Simulation summary

At the r2SCAN+rVV10 level, Cs2RbBi (P6_3/mmc, #194) shows a mass density of 4.31 g cm⁻³, a decomposition energy (negative if stable) of 15 meV per atom and a cohesive energy (E_coh) of 1.75 eV per atom.